First-principles data

crystal & case & theory & remark & charge state stable throughout the band gap of Si₀.₅Ge₀.₅ [e] \\
\hline
a regular Si-Si bond near the interface of SiO2 on Si0.5Ge0.5(001) strained to Si & 1.4 Å into the Si0.5Ge0.5 from interface 1, at a site bonded to 1 Ge + 1 O + 2 Si & TASK & one site in one model; shallow levels aren't counted & 0.00 \\